Calculated properties

compound & case & theory & remark & result \\
\hline
Mo (110), bare & reaction TaCl5 → TaCl2* + Cl* + Cl* + Cl* (in which further bonds part too), supercell area of 1.12 nm² & r2SCAN+rVV10 & not checked against measurements; other bonds change too & energy of the adsorbed products relative to the separated reactants, with surface annealing -5.53 eV \\
surface reaction cyclo[CCCH$_{2}$CH$_{2}$CHCHCH$_{2}$CH$_{2}$](ads) → cyclo[CCCH$_{2}$CH$_{2}$CHCHCH$_{2}$CH](ads) + H(ads) on Ru(0001) & - & RPBE//rev-vdW-DF2 & not checked against measurements & surface reaction energy ΔE, each adsorbate in its own cell -0.14 eV \\